Calculated properties

cubic PdIn$_6$Ga$_2$O$_8$ (palladium indium gallium oxide) (Fm$\bar{3}$m), positive charge carriers (holes) / HSE06 with spin–orbit coupling (remark: The holes are so heavy that they may hop rather than move in bands, which the calculation assumes) / Seebeck coefficient at 300 K (doping 1e+18 per cm³): 852 μV/K / Seebeck coefficient at 300 K (doping 1e+19 per cm³): 654 μV/K / Seebeck coefficient at 300 K (doping 1e+20 per cm³): 456 μV/K / Seebeck coefficient at 300 K (doping 1e+21 per cm³): 259 μV/K
tetragonal cadmium diphosphide (I4$_1$22) / r2SCAN (remark: signs depend on the cell's orientation) / piezoelectric strain coefficient (d14): -6.4 pC/N
α-calcium pentafluoroaluminate, electron transport / HSE06 with spin–orbit coupling / Seebeck coefficient at 300 K (doping 1e+18 per cm³): -421 μV/K / Seebeck coefficient at 300 K (doping 1e+19 per cm³): -229 μV/K / Seebeck coefficient at 300 K (doping 1e+20 per cm³): -77 μV/K
monoclinic Cs$_4$ZrO$_4$ (cesium zirconium oxide) (P2$_1$/c) / r2SCAN+rVV10 / rms displacement along one axis at 0 K (Cs): 0.048 Å / rms displacement along one axis at 0 K (Zr): 0.041 Å / rms displacement along one axis at 0 K (O): 0.074 Å